Calculated properties

crystal, space group, functional, result
In3AsSb2, P3m1, DFT (r2SCAN), theoretical density 5.564 g cm⁻³; mean nearest-neighbour distance 2.741 Å; lattice parameter a 4.535 Å; c-axis lattice parameter 11.11 Å; mean distance d_avg of the 4 nearest atoms from the In site 2.778 Å
orthorhombic Al5Bi2PSb2, Imm2, DFT (r2SCAN), theoretical density 4.832 g cm⁻³; mean nearest-neighbour distance 2.619 Å; lattice parameter a 4.318 Å; lattice parameter b 4.318 Å; c-axis lattice parameter 30.50 Å; mean distance d_avg of the 4 nearest atoms from the Bi site 2.712 Å
hexagonal C2N2VZr3, P-6m2, DFT (r2SCAN), theoretical density 6.834 g cm⁻³; mean nearest-neighbour distance 2.225 Å; lattice parameter a 3.159 Å; c-axis lattice parameter 10.59 Å; mean distance d_avg of the 6 nearest atoms from the V site 2.118 Å
monoclinic AsBrCl2Zn3, Pm, DFT (r2SCAN), theoretical density 3.916 g cm⁻³; mean nearest-neighbour distance 2.387 Å; lattice parameter a 6.588 Å; lattice parameter b 4.046 Å; c-axis lattice parameter 6.731 Å; lattice angle β of the conventional cell 94.47 °
Y2GeBr2, R-3m, r2SCAN+D3(BJ), theoretical density 4.742 g cm⁻³; mean nearest-neighbour distance 2.895 Å; lattice parameter a 4.116 Å; c-axis lattice parameter 29.37 Å; mean distance d_avg of the 6 nearest atoms from the Ge site 2.858 Å
rhombohedral As2CdGe2, R-3m, r2SCAN+rVV10, theoretical density 6.536 g cm⁻³; mean nearest-neighbour distance 2.625 Å; lattice parameter a 3.815 Å; c-axis lattice parameter 24.64 Å; mean distance d_avg of the 3 nearest atoms from the Ge site 2.561 Å
orthorhombic ordered Mg0.5Zn0.5Se, Pna21, DFT (r2SCAN), theoretical density 4.193 g cm⁻³; mean nearest-neighbour distance 2.485 Å; lattice parameter a 7.110 Å; lattice parameter b 8.232 Å; c-axis lattice parameter 6.702 Å; mean separation ⟨d⟩ between selenium and its 4 closest neighbors 2.517 Å
trigonal BaGe2Te3, P-3m1, hybrid DFT (HSE06), theoretical density 5.792 g cm⁻³; mean nearest-neighbour distance 3.111 Å; lattice parameter a 4.439 Å; c-axis lattice parameter 11.18 Å; mean distance d_avg of the 6 nearest atoms from the Ge site 3.049 Å